At the DFT (r2SCAN) level, ordered CsAcSe0.5S1.5 [Pm, monoclinic] (+0.8% [100] uniaxial strain) shows an energy relative to the unstrained cell of 0.377 meV/atom and a uniaxial stress, positive in tension of 0.419 GPa.

According to rigid-ion Morse (force field), CaAl2O4 [P21/m, monoclinic] (-1.6% biaxial strain parallel to (001)) has an energy relative to the unstrained cell of 6.429 meV/atom and a mean in-plane stress, positive in tension of -6.378 GPa.

According to MACE-MPA-0 (machine-learned potential), HfCuSn [P63mc, hexagonal] (uniaxial [1-100] strain of +2%, laterally clamped) has an energy relative to the unstrained cell of 4.873 meV/atom and a uniaxial stress, positive in tension of 4.050 GPa.

According to MACE-MPA-0 (machine-learned potential), Y6BiO12 [R-3, rhombohedral] (-1.5% biaxial strain parallel to (11-20)) has an energy relative to the unstrained cell of 4.574 meV/atom and a mean in-plane stress, positive in tension of -3.455 GPa.

At the DFT (r2SCAN) level, SrCa4CdSe6 [C2/m, monoclinic] (-3.6% biaxial strain in (010), no Poisson relaxation) shows an energy relative to the unstrained cell of 29.80 meV/atom and a mean in-plane stress, positive in tension of -5.457 GPa.

At the PET-OMat-S (machine-learned potential) level, Pb3O4 [Pbam, orthorhombic] (+1.5% [010] uniaxial strain) shows an energy relative to the unstrained cell of 0.785 meV/atom and a uniaxial stress, positive in tension of 0.931 GPa.

According to DFT (r2SCAN), YZnPO [R-3m, rhombohedral] (shear strain of +4.5% between the [1-100] and [11-20] directions) has an energy relative to the unstrained cell of 6.597 meV/atom and a shear stress of 2.855 GPa.

At the vdW-DF3-opt2 level, MgBeGe2P4 [I-4, tetragonal] (-1.2% biaxial strain parallel to (001)) shows an energy relative to the unstrained cell of 2.154 meV/atom and a mean in-plane stress, positive in tension of -1.471 GPa.

According to DFT (r2SCAN), MgSiO3 post-perovskite [Cmcm] (+2.25% shear strain between [010] and [100]) has an energy relative to the unstrained cell of 1.015 meV/atom and a shear stress of 1.774 GPa.

At the AM05 level, Cu2HgSiSeTe3 [Cm, monoclinic] (-1.2% [100] uniaxial strain) shows an energy relative to the unstrained cell of 0.803 meV/atom and a uniaxial stress, positive in tension of -0.711 GPa.

According to AM05, ordered Mg0.5Zn0.5S [R3m, rhombohedral] (-1.5% biaxial strain parallel to (0001)) has an energy relative to the unstrained cell of 3.935 meV/atom and a mean in-plane stress, positive in tension of -1.931 GPa.

According to CHGNet 0.3.0 (machine-learned potential), In2AlN3 [P-3m1, trigonal] (-2.4% biaxial strain parallel to (0001)) has an energy relative to the unstrained cell of 11.79 meV/atom and a mean in-plane stress, positive in tension of -7.562 GPa.

At the DFT (r2SCAN) level, Al2BP3 [I-4m2] (+4.5% shear strain between [110] and [001]) shows an energy relative to the unstrained cell of 8.602 meV/atom and a shear stress of 3.522 GPa.

According to r²SCAN+D3(BJ), Ca3MgO4 [Cmmm, orthorhombic] (+0.8% [001] uniaxial strain) has an energy relative to the unstrained cell of 0.501 meV/atom and a uniaxial stress, positive in tension of 1.596 GPa.

At the DFT (r2SCAN) level, Al4PAs3 [R3m] (+2% biaxial strain in the (0001) plane) shows an energy relative to the unstrained cell of 9.656 meV/atom and a mean in-plane stress, positive in tension of 3.383 GPa.

According to DFT-PBEsol, BaTiF6 [R-3m, rhombohedral] (-1.2% [11-20] uniaxial strain) has an energy relative to the unstrained cell of 0.465 meV/atom and a uniaxial stress, positive in tension of -0.888 GPa.